DFT results

| Formula | Space group | System | Theory | Density of states within about 0.4 eV of the Fermi level [states/eV per atom] |
|---|---|---|---|---|
| Ti3Ir2Pd | P4/mmm, #123 | neutral point defect V_Ir, 24-atom cell | r2SCAN meta-GGA | 0.933 |
| AuAg3 | Pnma, #62 | point defect Hg_Au, 1 in 8 | HSE06 hybrid DFT | 0.227 |
| LaPd5P | P4/mmm, #123 | point defect Ca_La, 1 in 4 | DFT (PBEsol) | 0.332 |
| ordered SnSi2.5Ge0.5C3 | P1, #1 | - | N12 | 0.094 |